Computed values

PBEsol gives the (30-34) facet of cobalt (Co) (P63/mmc) (unreconstructed, terrace ending in a close pair of planes, vicinal to (10-11), second lowest-energy edge termination in PBEsol, whose least coordinated atom is Co with 7 neighbours) (remark: not checked against measurements) a workfunction of 4.83 eV. Experimentally, Co (phase not stated) has a work function of 5 eV (typical literature value).